Simulation summary

orthorhombic MgCoPdO4 (Imma) / r2SCAN+U / root-mean-square displacement of Mg along one axis at 298 K 0.075 Å / root-mean-square displacement of Co along one axis at 298 K 0.072 Å / root-mean-square displacement of Pd along one axis at 298 K 0.056 Å / root-mean-square displacement of O along one axis at 298 K 0.076 Å
orthorhombic BaAu2SnS4 (C2221) / r2SCAN+rVV10 / root-mean-square displacement of Ba along one axis at 298 K 0.130 Å / root-mean-square displacement of Au along one axis at 298 K 0.125 Å / root-mean-square displacement of Sn along one axis at 298 K 0.114 Å / root-mean-square displacement of S along one axis at 298 K 0.123 Å
monoclinic CuNiP2O7 (C2) / r2SCAN+U / root-mean-square displacement of Cu along one axis at 298 K 0.107 Å / root-mean-square displacement of Ni along one axis at 298 K 0.084 Å / root-mean-square displacement of P along one axis at 298 K 0.065 Å / root-mean-square displacement of O along one axis at 298 K 0.096 Å
triclinic MgAl2TeSe3 (P1) / r2SCAN+rVV10 / root-mean-square displacement of Mg along one axis at 298 K 0.124 Å / root-mean-square displacement of Al along one axis at 298 K 0.108 Å / root-mean-square displacement of Te along one axis at 298 K 0.110 Å / root-mean-square displacement of Se along one axis at 298 K 0.110 Å
Na2S4O6·2H2O (C2) / r²SCAN / root-mean-square displacement of Na along one axis at 298 K 0.151 Å / root-mean-square displacement of H along one axis at 298 K 0.266 Å / root-mean-square displacement of S along one axis at 298 K 0.142 Å / root-mean-square displacement of O along one axis at 298 K 0.169 Å
monoclinic MnP2S6 (C2) / r2SCAN+rVV10 / root-mean-square displacement of Mn along one axis at 298 K 0.092 Å / root-mean-square displacement of P along one axis at 298 K 0.093 Å / root-mean-square displacement of S along one axis at 298 K 0.109 Å
Cd2ZnS3 (Imm2) / r²SCAN / root-mean-square displacement of Cd along one axis at 298 K 0.127 Å / root-mean-square displacement of Zn along one axis at 298 K 0.117 Å / root-mean-square displacement of S along one axis at 298 K 0.110 Å
Al2AsP (P-4m2) / r²SCAN / root-mean-square displacement of Al along one axis at 298 K 0.086 Å / root-mean-square displacement of As along one axis at 298 K 0.080 Å / root-mean-square displacement of P along one axis at 298 K 0.081 Å
monoclinic ZnInGaSe2S2 (C2) / r²SCAN / root-mean-square displacement of Zn along one axis at 298 K 0.114 Å / root-mean-square displacement of In along one axis at 298 K 0.107 Å / root-mean-square displacement of Ga along one axis at 298 K 0.105 Å / root-mean-square displacement of Se along one axis at 298 K 0.104 Å / root-mean-square displacement of S along one axis at 298 K 0.106 Å
Al5As2PSe3 (Pmm2) / r²SCAN / root-mean-square displacement of Al along one axis at 298 K 0.095 Å / root-mean-square displacement of As along one axis at 298 K 0.088 Å / root-mean-square displacement of P along one axis at 298 K 0.087 Å / root-mean-square displacement of Se along one axis at 298 K 0.103 Å
BaAg2ZrS4 (I222) / r2SCAN+rVV10 / root-mean-square displacement of Ag along one axis at 298 K 0.171 Å / root-mean-square displacement of Ba along one axis at 298 K 0.124 Å / root-mean-square displacement of Zr along one axis at 298 K 0.116 Å / root-mean-square displacement of S along one axis at 298 K 0.129 Å
orthorhombic SiSeS (Ima2) / r2SCAN+rVV10 / root-mean-square displacement of Si along one axis at 298 K 0.130 Å / root-mean-square displacement of Se along one axis at 298 K 0.152 Å / root-mean-square displacement of S along one axis at 298 K 0.145 Å
monoclinic LaScGe2O7 (C2) / r²SCAN / root-mean-square displacement of La along one axis at 298 K 0.080 Å / root-mean-square displacement of Sc along one axis at 298 K 0.071 Å / root-mean-square displacement of Ge along one axis at 298 K 0.067 Å / root-mean-square displacement of O along one axis at 298 K 0.094 Å
monoclinic CaN (C2/m) / r²SCAN / root-mean-square displacement of Ca along one axis at 298 K 0.084 Å / root-mean-square displacement of N along one axis at 298 K 0.097 Å
monoclinic Zn2Sn2Sb3As (C2) / r2SCAN+rVV10 / root-mean-square displacement of Zn along one axis at 298 K 0.122 Å / root-mean-square displacement of Sn along one axis at 298 K 0.107 Å / root-mean-square displacement of Sb along one axis at 298 K 0.106 Å / root-mean-square displacement of As along one axis at 298 K 0.104 Å
cubic Cs2Sr2(CO3)3 (I213) / r²SCAN / root-mean-square displacement of Cs along one axis at 298 K 0.132 Å / root-mean-square displacement of Sr along one axis at 298 K 0.118 Å / root-mean-square displacement of C along one axis at 298 K 0.117 Å / root-mean-square displacement of O along one axis at 298 K 0.169 Å